Within PBE0-D3(BJ)//ωB97X-D3(BJ), the gas-phase dissociative electron attachment e⁻ + HfCl4(thf) → HfCl3(thf)⁻ + Cl (thf: tetrahydrofuran) (remark: not checked against measurements) is found to have a thermodynamic threshold (T = 0 K) of 4.52 eV.

Within PBE0-D3(BJ)//ωB97X-D3(BJ), the gas-phase ion-pair formation e⁻ + GaH3(PMe3) → GaH3⁻ + PMe3⁺ + e⁻ (remark: not checked against measurements) is found to have a thermodynamic threshold (T = 0 K) of 8.32 eV.

the MoF5⁺ + Cl + 2e⁻ channel in electron ionization of gaseous MoF5Cl was studied in ωB97M-V//ωB97X-D3(BJ) (remark: not checked against measurements), where its thermodynamic threshold (T = 0 K) equals 12.04 eV.

the gas-phase dissociative electron attachment e⁻ + MoO2Cl(OEt) → MoO2(OEt)⁻ + Cl was studied in r²SCAN-D4//ωB97X-D3(BJ) (remark: not checked against measurements), where its thermodynamic threshold (T = 0 K) equals 2.87 eV.